Calculated properties

ferroelectric orthorhombic hafnium oxide, Mg–Sc complex (Mg_Hf–Sc_Hf), charge 0, spin 1/2, about C1 symmetry, nucleus: O with 3 Hf at 2.05 to 2.26 Å, 2.48 Å from the atom with the most spin by HSE06 (remark: a lower, rearranged state exists; the electron may be partly the host's own) -> ¹⁷O A-tensor eigenvalue of smallest magnitude -1.96 MHz, ¹⁷O HFC principal value Aii (second largest in magnitude) -2.41 MHz, largest-magnitude principal value of the ¹⁷O hyperfine tensor -67.9 MHz, core contribution to the ¹⁷O Fermi contact term 18.6 MHz